Computed values

## bilayer of GaSe-type Ga2SSe (Se-Ga-Ga-S from the bottom) on ZrS2 midway between AbC AbbA and AbC BccB stacking, atomic planes listed from the bottom, A/B/C for anions, layers strained to share one in-plane unit cell
optB86b-vdW results
remark: not checked against measurements; sensitive to the choice of valence shells
energy relative to AbC AbbA stacking: 21.25 meV per unit cell
vertical separation between the closest atomic planes of neighboring layers: 3.185 Å

## a bilayer of GaSe-type GaInS2 (S-In-Ga-S from the bottom) on ZrS2 in AbC CaaC stacking, sites lettered from the bottom, anions in capitals, strained to a common lattice
r2SCAN+rVV10 results
remark: not checked against measurements
energy relative to AbC AbbA stacking: 69.94 meV per unit cell
vertical separation between the closest atomic planes of neighboring layers: 3.636 Å
potential step (top vacuum minus bottom vacuum): 487.0 mV

## monolayer AlSe (GaSe type) on monolayer ZrS2, parallel-stacked, AbC BccB, atomic planes listed from the bottom, A/B/C for anions, layers strained to share one in-plane unit cell
r2SCAN+rVV10 results
remark: not checked against measurements
energy relative to AbC AbbA stacking: 10.91 meV per unit cell
vertical separation between the closest atomic planes of neighboring layers: 3.255 Å
potential step (top vacuum minus bottom vacuum): 70.8 mV
interlayer C-mode frequency (rigid-layer approximation): 13.6 cm^-1
rigid-layer breathing mode frequency: 33.0 cm^-1
electron transfer between the layers (positive when the upper layer gains electrons): -2.05 ×10¹² cm⁻²